DFT results

triclinic SnY₂Te₄ in P-1, No. 2, P-1 ordering by PBE0 (remark: doubtful: it includes the strain energy of another functional's geometry) → total energy with respect to the C2/m-ordered phase 4.026 meV per atom
monoclinic HgPb₃Te₄ in C2/c, No. 15, P1-ordered, unlike-pair fraction 42% by hybrid DFT (HSE06) (remark: doubtful: it includes the strain energy of another functional's geometry) → total energy with respect to the C2/m-ordered phase -7.331 meV per atom
triclinic SnTa₂S₆ in P1, No. 1, Cm ordering by rVV10 → total energy with respect to the C2/m-ordered phase -2.146 meV per atom
Ba2OHI in P-1, P-1 order with 43% unlike pairs by PBEsol+D3(BJ) (remark: doubtful: it includes the strain energy of another functional's geometry) → total energy with respect to the C2/m-ordered phase 4.204 meV per atom
monoclinic MgPbSe₂ in Cm, No. 8 by GAM (remark: doubtful: it includes the strain energy of another functional's geometry) → total energy with respect to the C2/m-ordered phase -11.34 meV per atom
WSn2S4Se2 in P-1, P-1 order by PET-OMat-S (machine-learned potential) (remark: doubtful: it includes the strain energy of another functional's geometry) → total energy with respect to the C2/m-ordered phase -53.72 meV per atom
triclinic gallium niobate in P1, No. 1, P1-ordered, unlike-pair fraction 65% by revTPSS (remark: doubtful: it includes the strain energy of another functional's geometry) → total energy with respect to the C2/m-ordered phase 70.55 meV per atom
monoclinic CuCo₂VZr₂ in P2₁/m, No. 11 by DFT-LDA (remark: doubtful: it includes the strain energy of another functional's geometry) → total energy with respect to the C2/m-ordered phase -8.536 meV per atom
triclinic HgSn₂Cd₂Te₅ in P-1, No. 2, P-1-ordered, unlike-pair fraction 44% by hybrid DFT (HSE06) (remark: doubtful: it includes the strain energy of another functional's geometry) → total energy with respect to the C2/m-ordered phase -1.208 meV per atom
Hf2ZrSnS8 in P1, P1 order by DFT-LDA (remark: doubtful: it includes the strain energy of another functional's geometry) → total energy with respect to the C2/m-ordered phase 1.126 meV per atom
Sc2InGa2N5 in P1 by RPA@r²SCAN (remark: doubtful: it includes the strain energy of another functional's geometry) → total energy with respect to the C2/m-ordered phase 1.736 meV per atom
triclinic SnZnCu₂O₄ in P-1, No. 2, P-1 ordering by hybrid DFT (HSE06) → total energy with respect to the C2/m-ordered phase -1.955 meV per atom
triclinic Al₅CoRh₂W₂ in P1, No. 1, P1 ordering by r²SCAN+rVV10 (remark: doubtful: it includes the strain energy of another functional's geometry) → total energy with respect to the C2/m-ordered phase -1.071 meV per atom
triclinic PtHf₃Se₈ in P-1, No. 2, P-1 ordering by r²SCAN+D3(BJ) (remark: doubtful: it includes the strain energy of another functional's geometry) → total energy with respect to the C2/m-ordered phase 26.67 meV per atom
Cs2NaLi2Br5 in P-1 by CAM-B3LYP (remark: doubtful: it includes the strain energy of another functional's geometry) → total energy with respect to the C2/m-ordered phase -156.0 meV per atom
monoclinic AlWO₄ in Cm, No. 8 by PET-MAD-S 1.6 (machine-learned potential) → total energy with respect to the C2/m-ordered phase 131.9 meV per atom
HfTa2AlC4 in P1, P1 order with 50% unlike pairs by optB88-vdW (remark: doubtful: it includes the strain energy of another functional's geometry) → total energy with respect to the C2/m-ordered phase -1.665 meV per atom
PbSnTe2 in C2/m by DFT (PBEsol) → total energy with respect to the C2/m-ordered phase 0.282 meV per atom
HfPtSe4 in P1 by DFT-LDA (remark: doubtful: it includes the strain energy of another functional's geometry) → total energy with respect to the C2/m-ordered phase 31.16 meV per atom
Co9AgCu2 in P-1, P-1 order with 67% unlike pairs by DFT (r2SCAN) (remark: doubtful: it includes the strain energy of another functional's geometry) → total energy with respect to the C2/m-ordered phase 2.399 meV per atom
triclinic WOBr₂I₂ in P-1, No. 2, P-1-ordered, unlike-pair fraction 57% by MACE-MPA-0 (machine-learned potential) (remark: doubtful: it includes the strain energy of another functional's geometry) → total energy with respect to the C2/m-ordered phase -8.457 meV per atom
Sr2ZrPbO6 in Pmna by TPSS (remark: doubtful: it includes the strain energy of another functional's geometry) → total energy with respect to the C2/m-ordered phase 3.393 meV per atom
triclinic AuCu₂Ba₄ in P1, No. 1, Cm ordering by hybrid DFT (HSE06) (remark: doubtful: it includes the strain energy of another functional's geometry) → total energy with respect to the C2/m-ordered phase -10.97 meV per atom
monoclinic ordered PbS₀.₅Te₀.₅ in C2/m, No. 12 by r²SCAN-L (remark: doubtful: it includes the strain energy of another functional's geometry) → total energy with respect to the C2/m-ordered phase -15.58 meV per atom